DFT results

crystal, space group, theory, result
RhPd4Al5, P4/mmm, r2SCAN meta-GGA, number of electrons in occupied 4d states per Rh atom 8.5; Rh 4d-band center vs. E_F (occupied states) -3.43 eV; number of electrons in occupied 4d states per Pd atom 9.4; Pd 4d-band center vs. E_F (occupied states) -4.19 eV; number of electrons in occupied 3p states per Al atom 2.2; Al 3p-band center vs. E_F (occupied states) -4.46 eV
NiRhIr2, Pmm2, r2SCAN meta-GGA, number of electrons in occupied 3d states per Ni atom 8.8; Ni 3d-band center vs. E_F (occupied states) -1.95 eV; number of electrons in occupied 4d states per Rh atom 8.2; Rh 4d-band center vs. E_F (occupied states) -3.19 eV; number of electrons in occupied 5d states per Ir atom 7.8; Ir 5d-band center vs. E_F (occupied states) -3.95 eV
Cs2CuCdBr5, Cmc2_1, r²SCAN+rVV10, number of electrons in occupied 4p states per Br atom 5.7; DOS-weighted average of E − E_VBM over occupied Br 4p states -3.21 eV
C10H12FeN6O2PdS4, P-1, r²SCAN+rVV10, number of electrons in occupied 3p states per S atom 4.2; DOS-weighted average of E − E_VBM over occupied S 3p states -4.28 eV